[r²SCAN ΔSCF on r²SCAN+rVV10 geometries] (0001) surface of AlN with three fluorine atoms for every four outermost aluminum atoms, surface Al atom (bonded to 3 N, and to C of the adsorbate; 1.8 Å below the adsorbate-free surface's top heavy atom) beside intact adsorbed CO, areal coverage of 1.00 per square nanometer (remark: its lab check passed, but had no case like this; the slab has an unscreened polarization field; the slab's own field lowers the top's lines by roughly 0.55 eV against the substrate's; a bond of the surface opens): XPS chemical shift of Al 2p3/2 from the substrate component = 0.47 eV, initial-state Al 2p3/2 chemical shift referenced to the substrate signal = 0.25 eV
[r²SCAN ΔSCF on r²SCAN+rVV10 geometries] clean α-Al2O3(0001) slab, surface Al atom (bonded to 4 O; 1.9 Å below the adsorbate-free surface's top heavy atom) beside the adsorbed product of the step SiCl3* → SiCl2* + Cl* (earlier: Si2Cl6 dissociates at its bond to SiCl3; SiCl3 = trichlorosilyl), areal coverage of 0.73 per square nanometer (remark: its lab check passed, but had no case like this; the product may have lower forms): XPS chemical shift of Al 2p3/2 from the substrate component = 1.14 eV, initial-state Al 2p3/2 chemical shift referenced to the substrate signal = 1.04 eV, final-state term of ΔEB(Al 2p3/2) relative to the substrate peak = 0.10 eV